DFT results

TASK gives Sc3GaN4 (I4/mmm) a theoretical band gap of 1.44 eV.
r2SCANh gives CaWO4 (I41/a) a theoretical band gap of 5.41 eV.
r2SCAN gives NbCr7 (I4/mmm) a density ρ of 7.789 g/cm3, an average nearest-neighbour interatomic distance of 2.490 Å, an a-axis lattice constant of 4.092 Å, a unit cell dimension c of 11.63 Å and an average of the 8 shortest interatomic distances from the Nb site of 2.544 Å.
HSE06 gives PtAg3 (Pm-3m) (+2% biaxial strain in the (111) plane) a theoretical band gap of 0.00 eV.
HSE06 gives PdGa2F6 (Fm-3m) a theoretical band gap of 2.48 eV.
HSE06 predicts that caesium lead bromide (I4/mcm) ((110) biaxial strain, ε∥ = +1.6%, ε⊥ = 0) has a theoretical lowest direct bandgap of 2.560 eV.
PBEsol+D3 predicts that ZnN2F2 (C2/m) (P = 1 GPa) has a mean atomic volume of 12.7 Å³ per atom.
r2SCAN predicts that W3Ru (Pm-3n) (on the lattice of Ta3Ru) has a mean density of states in a window of roughly ±0.2 eV centred on EF of 1.117 states/eV per atom.
MACE-MPA-0 (machine-learned potential) gives Li2CuAsS4 (I-42m) a mean atomic volume of 20.0 Å³ per atom.
rVV10 gives Sr2HgI4 (R-3m) a direction-averaged hole mass mh (harmonic mean) of 0.694 m_e, a Voigt–Reuss–Hill shear modulus of 5.95 GPa, an E_VRH of 15.43 GPa, a single-crystal elastic constant C11 of 23.26 GPa and a single-crystal elastic constant C12 of 7.34 GPa.
r2SCAN predicts that Sn3Ge2 (R3m) has an a-axis lattice constant of 4.409 Å, a unit cell dimension c of 53.73 Å, a density ρ of 5.522 g/cm3, an average nearest-neighbour interatomic distance of 2.636 Å and a mean interatomic distance between germanium and its 4 nearest neighbouring atoms of 2.650 Å.
HSE12 gives Cd4SnGeO8 (C2/m) ((010) plane strained biaxially by +0.5%) a mean atomic volume of 13.3 Å³ per atom.
PET-MAD-S 1.6 (machine-learned potential) predicts that Ir4PdAuZn6 (I4/mmm) (under uniaxial strain of -1% in the [001] direction) has an E_strain of 0.592 meV/atom and a uniaxial normal stress (compression negative) of -1.418 GPa.
RS-DDH+SOC gives Cd2AlBiO6 (R3) a theoretical lowest direct bandgap of 2.607 eV.
PBEsol gives Sr4CdHgAs4 (Cm) (remark: without LO-TO splitting) a highest Γ-point phonon frequency of 182 cm^-1.
r2SCAN predicts that osbornite (titanium(III) nitride) ((111) plane strained biaxially by -1%) has a lowest zone-centre optic mode frequency (negative when imaginary) of 532.9 cm^-1.